According to r²SCAN+rVV10, regular Hf–O bond, near-interface, HfO₂ on Si(001) (1.7 Å into the amorphous HfO2 from interface 1, the upper (001) face of Si against HfO2, total charge 0, reaction: among the atoms of Hf-O + H2O, a step that breaks Si-O, Hf-O and O-H and forms Si-O, Si-O and O-H) (remark: one path at one site in one model; a more direct path may be much lower; more than one step, with one saddle converged; not checked against measurements) has a TS energy referenced to the separated reactants, neutral site and gas-phase H₂O of 1.47 eV.